Calculated properties

## amorphous oxide with a metal composition of In:Ga:Zn = 2:1:1, O atom (bonded to 2 In and 2 Ga; to 2 In and 1 Ga without the defect; 3.00 Å from the defect) at an O vacancy holding one H (charge -1; as H on metal; the missing O was bonded to 2 Ga and 1 Zn; nearest metals Ga at 1.7 Å, Ga at 1.9 Å, Zn at 2.4 Å, Ga at 2.6 Å and Ga at 3.7 Å)
HSE06 on r²SCAN geometries results
remark: such values missed their lab check; a learned potential made the glass; the structure isn't a minimum in HSE06; metals trap two of the electrons, and in HSE06 such forms are almost never as stable as charge +1
¹⁷O C_Q: 4.87 MHz

## Si(001)-(2×1)-H surface, neutral Te atom on Si's site, 2.36 nm² cell
r²SCAN+rVV10 results
remark: this method missed its lab check
segregation energy from the ninth to the top atomic layer, negative if favourable: -0.86 eV
layer-9-to-layer-2 segregation energy, negative values favour segregation: -0.40 eV
segregation energy from layer 9 to layer 3 (between dimer rows), negative if favorable: -0.03 eV
fourth-layer segregation energy between the dimer rows, referenced to the ninth layer, negative if favourable: -0.09 eV
segregation energy from the ninth to the fourth atomic layer (under a dimer row), negative if favourable: 0.21 eV
E(layer 6) − E(layer 9): 0.01 eV